{"compound": "a-In–Ga–Zn–O with cation ratio In:Ga:Zn = 1:4:1", "system": "Ga atom (bonded to 4 O; to 5 O without the defect; 2.18 Å from the defect) at an O vacancy with one H 2.5 Å away (charge +1; as H on metal; the missing O was bonded to 3 Ga; the metals nearest to the vacant site are Ga at 1.8 Å, Ga at 2.2 Å, Ga at 2.3 Å, Zn at 2.8 Å and Ga at 3.1 Å)", "method": "r²SCAN", "remark": "not checked against measurements; a learned potential made the glass; without the cell's charged background, about 0.2 eV higher per unit of positive charge; with the core hole its sign may differ", "initial-state Ga 1s binding-energy shift (relative to its element's mean in the defect-free film) [eV]": 0.26, "initial-state Ga 1s binding-energy shift (relative to the same atom without the defect) [eV]": 0.32}
{"compound": "amorphous In-Ga oxide (In:Ga = 1:2)", "system": "Ga atom (bonded to 5 O; 3.92 Å from the defect) (the lower in shift of 2 such) at an O vacancy holding one H (charge +1; as H on metal; the missing O was bonded to 3 In and 1 Ga; nearest metals Ga at 1.9 Å, In at 2.1 Å, In at 2.3 Å, In at 2.7 Å and In at 3.6 Å)", "method": "r²SCAN", "remark": "not checked against measurements; a learned potential made the glass; without the cell's charged background, about 0.2 eV higher per unit of positive charge; with the core hole its sign may differ", "initial-state Ga 1s binding-energy shift (relative to its element's mean in the defect-free film) [eV]": -0.18, "initial-state Ga 1s binding-energy shift (relative to the same atom without the defect) [eV]": 0.02}
{"compound": "amorphous indium gallium oxide with an atomic In:Ga ratio of 1:5", "system": "Ga atom (bonded to 4 O; to 5 O without the defect; 2.56 Å from the defect) at an O vacancy (charge +2; the missing O was bonded to 3 Ga; nearest metals Ga at 2.2 Å, Ga at 2.6 Å, Ga at 2.9 Å, Ga at 3.1 Å and Ga at 3.1 Å)", "method": "r²SCAN", "remark": "not checked against measurements; a learned potential made the glass; without the cell's charged background, about 0.2 eV higher per unit of positive charge; with the core hole its sign may differ", "initial-state Ga 1s binding-energy shift (relative to its element's mean in the defect-free film) [eV]": 0.55, "initial-state Ga 1s binding-energy shift (relative to the same atom without the defect) [eV]": 0.45}
{"compound": "a-In–Ga–Zn–O with cation ratio In:Ga:Zn = 1:2:1", "system": "Ga atom (bonded to 4 O; 3.66 Å from the defect) at an O vacancy holding one H (charge +1; as H on metal; the missing O was bonded to 1 In and 2 Ga; nearest metals Ga at 1.6 Å, Ga at 2.8 Å, In at 2.8 Å, In at 2.9 Å and Zn at 3.2 Å)", "method": "r²SCAN", "remark": "not checked against measurements; a learned potential made the glass; without the cell's charged background, about 0.2 eV higher per unit of positive charge; with the core hole its sign may differ", "initial-state Ga 1s binding-energy shift (relative to its element's mean in the defect-free film) [eV]": -0.20, "initial-state Ga 1s binding-energy shift (relative to the same atom without the defect) [eV]": 0.01}
{"compound": "amorphous In-Ga-Zn oxide (In:Ga:Zn = 3:2:1)", "system": "Ga atom (bonded to 4 O; 3.45 Å from the defect) at an O vacancy holding one H (charge -1; as H on metal; the missing O was bonded to 1 In and 2 Ga; nearest metals Ga at 1.8 Å, In at 2.4 Å, Ga at 2.8 Å, In at 3.4 Å and Ga at 3.5 Å)", "method": "r²SCAN", "remark": "not checked against measurements; a learned potential made the glass; it may ionize in a larger cell; metals trap two of the electrons, and in HSE06 such forms are almost never as stable as charge +1; without the cell's charged background, about 0.2 eV higher per unit of positive charge; with the core hole its sign may differ", "initial-state Ga 1s binding-energy shift (relative to its element's mean in the defect-free film) [eV]": 0.00, "initial-state Ga 1s binding-energy shift (relative to the same atom without the defect) [eV]": 0.04}